Simulation summary

| formula | space group | case | method | remark | electron affinity [eV] |
|---|---|---|---|---|---|
| monoclinic BaNb2O6 | C2/m | (010) surface, 7.8 Å film | DFT-LDA | - | 2.85 |
| monoclinic In5N2As2Sb | Cm | (010) surface, 4.0 Å film | r2SCAN meta-GGA | - | 3.64 |
| GeO | Pmn21 | sheet, 1 layer | HSE06 hybrid DFT | - | 2.63 |
| ScOI | - | ultrathin sheet | HSE06 hybrid DFT | - | 3.26 |
| monoclinic ZnWO4 | P21/c | (001) surface, 5.1 Å film | vdW-DF3-opt1 | - | 4.71 |
| rhombohedral CdAl4As4Se | R3m | (11-20) surface, 8.1 Å film | N12-SX | - | 3.75 |
| cubic CaSnF6 | Fm-3m | (001) surface, 4.2 Å film | r2SCAN meta-GGA | - | 3.01 |
| trigonal RbMgCrF6 | P312 | (11-20) surface, 7.8 Å film | PBEsol+U | - | 4.45 |
| CdCl2-type CoCl2 | R-3m | sheet, 2 layers | mTASK | - | 4.21 |
| PbHfO3 | R-3 | (11-20) surface, 11.0 Å film | BLYP | - | 2.28 |
| orthorhombic RbHS | Cmcm | (100) surface, 7.3 Å film | HSE06 hybrid DFT | - | 1.10 |
| tetragonal ordered In0.2Al0.8P0.2Sb0.8 | I-4 | (100) surface, 14.4 Å film | DFT (PBEsol) | - | 4.41 |
| trigonal MgCd2S3 | P-3m1 | (10-10) surface, 9.8 Å film | r2SCAN meta-GGA | - | 4.44 |
| PtS2Cl2 | C2/m | sheet, 4 layers | vdW-DF2 | - | 6.34 |
| trigonal SrCoAsO6 | P312 | (11-20) surface, 7.3 Å film | HSE06 hybrid DFT | - | 5.68 |
| monoclinic ordered In0.5Ga0.5S0.5Se0.5 | Cm | ultrathin sheet, 2 layers | HSE06@PBE | doubtful | 3.53 |
| monoclinic Hf3S3Se2Te | Cm | ultrathin sheet, 1 layer | r2SCAN+D3(BJ) | - | 4.87 |
| monoclinic MgCd2O3 | Cc | (010) surface, 15.6 Å film | DFT (PBEsol) | - | 4.81 |
| SrSiV2O8 | P-3 | (10-10) surface, 9.2 Å film | BEEF-vdW | - | 5.79 |
| RbNaMgO2 | - | slab cut parallel to the (001) plane, about 9 Å thick (on the ordered crystal's own axes), with Cs for the outermost Rb | HSE06 hybrid DFT | - | 1.17 |
| monoclinic ordered PtS1.5Se0.5 | C2/m | ultrathin sheet, 2 layers | OFR2 | - | 4.55 |
| Zn3S2Se | P31m | (10-10) surface, 11.5 Å film | DFT (PBEsol) | - | 3.68 |
| Tl2ZrBr6 | C2/m | (110) surface, 11.9 Å film | optB88-vdW | doubtful: the cells may differ in a second way, such as a distortion that only some of them made, so their differences needn't come from the stated change | 4.35 |
| orthorhombic Na4TlI5 | Immm | (010) surface, 13.2 Å film | HSEsol | - | 1.97 |
| carbon nitride imide (HC2N3) | - | (110) surface, 3.9 Å film | HSE12s | - | 3.18 |
| hexagonal Mg3BN3 | P63/m | (0001) surface, 8.9 Å film | sX-LDA | - | 2.98 |
| Cu2InAlTe4 | I-4 | (100) surface, 6.1 Å film | PBEsol+D3(BJ) | - | 3.88 |
| triclinic Ca2CrN3 | P-1 | (100) surface, 4.7 Å film | revTPSS | - | 1.75 |
| BaAg2VS4 | I222 | (010) surface, 7.0 Å film | HSE06 hybrid DFT | doubtful | 4.13 |
| monoclinic Ga3Al2N2P3 | Cm | (010) surface, 7.1 Å film | r2SCAN+D4 | - | 3.64 |
| orthorhombic B2NP | Pmn21 | (100) surface, 4.3 Å film | r2SCAN+D3(BJ)-ATM | - | 4.99 |
| orthorhombic BaCu2Se2 | Pnma | (010) surface, 8.3 Å film | HISS | - | 2.40 |